At the r2SCAN+rVV10 level, the reaction APTES → Si(OEt)2(C3H8N)* + OEt* (APTES = (3-aminopropyl)triethoxysilane) on bare (110) face of tungsten (surface cell area 1.13 nm²) shows a q$_{Bader}$ of the reacting W atom at the transition state of 0.34 e, a q$_{Bader}$ of the reacting Si atom at the transition state of 2.03 e and a q$_{Bader}$ of the reacting O atom at the transition state of -1.23 e.